Simulation summary

formula & space group & system & functional & remark & result \\
\hline
D019 Co$_{3}$Mo & - & (0001) slab, t$_{film}$ = 8.2 Å & PBE & - & total magnetic moment per atom 0.4 μ_B/atom \\
F$_{3}$MgNa & Pnma & - & r2SCAN & - & calculated bandgap energy 8.1 eV \\
Al$_{6}$AsP$_{4}$Sb & Cm & neutral P-site vacancy ($\mathrm{V_{P}}$) (site 4 of 4), 36 atoms per supercell, pure elements as reference & revTPSS & doubtful: it includes the strain energy of another functional's geometry & formation energy 4.3 eV \\
AuMn$_{3}$Pd$_{2}$ & Cmmm & - & MACE-MPA-0 (machine-learned potential) & doubtful: it relaxed to a cell whose proportions differ from the given one's by over 8% & E$_{form}$ -0.2 eV atom⁻¹ \\
Cd$_{4}$Mg$_{2}$S$_{5}$Se & P3m1 & Au incorporated on the Mg sublattice ($\mathrm{Au_{Mg}}$) (next to 1 S and 3 Se), substitution level 1/6 & r2SCAN+rVV10 & doubtful: it includes the strain energy of another functional's geometry & ΔE$_{sub}$ 4.2 eV \\
AlInN$_{2}$ & P3m1 & S incorporated on the N sublattice ($\mathrm{S_{N}}$) (site 2 of 6), substitution level 1/24 & PBE+D3(BJ) & - & a-axis lattice constant 3.076 Å; lattice parameter c 16.18 Å; ⟨d$_{NN}$⟩ (dopant site, 6-fold coordination) 2.404 Å; ΔV$_{atom}$/V$_{atom}$ 3.246 % \\
CoNiSi$_{6}$Ti & I4mm & - & LDA & - & N(E) within ~0.2 eV of E$_{F}$ 0.334 states/eV per atom; G$_{Hill}$ 82.37 GPa; VRH-averaged elastic modulus E 211.6 GPa; stiffness matrix element C11 236.6 GPa; stiffness matrix element C12 110.1 GPa; stiffness matrix element C13 134.6 GPa \\
Na2CdSnSe4 & C2/m & - & revPBE & doubtful: the gap is so narrow that the bands may be inverted & m$_{e}$* 0.16 m_e \\
Fe6SSe5 & Pm & - & LDA & - & N(E) within ~0.4 eV of E$_{F}$ 0.758 states/eV per atom \\
VF2 & P42/mnm & (001) surface, 8.1 Å film & PBEsol & - & calculated bandgap energy 0.0 eV \\
NbO$_{6}$Sr$_{2}$Ti & I4/m & K incorporated on the Sr sublattice ($\mathrm{K_{Sr}}$), substitution level 1/6 & r2SCAN & - & N(E) within ~0.4 eV of E$_{F}$ 0.188 states/eV per atom \\
Cd5S3Se2 & R3m & - & PBE & - & V/N 28 Å³ per atom \\
InN$_{2}$Sc & P4/mmm & (110) slab, t$_{film}$ = 4.5 Å & HSE06 & - & calculated bandgap energy 0.8 eV \\
C49 HfSi$_{2}$ & Cmcm & Ge incorporated on the Si sublattice ($\mathrm{Ge_{Si}}$) (next to 4 Hf and 4 Si), Ge doping level: 25% & PBEsol & - & a-axis lattice constant 3.692 Å; lattice parameter b 14.49 Å; lattice parameter c 3.671 Å; ⟨d$_{NN}$⟩ (dopant site, 8-fold coordination) 2.707 Å; ΔV$_{atom}$/V$_{atom}$ 2.357 % \\
B$_{4}$Rb$_{4}$S$_{3}$Se$_{9}$ & P1 & - & PBEsol & - & V/N 25 Å³ per atom \\
hexagonal GaInO$_{3}$ & - & Ge incorporated on the In sublattice ($\mathrm{Ge_{In}}$), Ge doping level: 16.7% & PBEsol & - & a-axis lattice constant 3.296 Å; lattice parameter c 12.13 Å; ⟨d$_{NN}$⟩ (dopant site, 6-fold coordination) 1.974 Å; ΔV$_{atom}$/V$_{atom}$ -0.955 % \\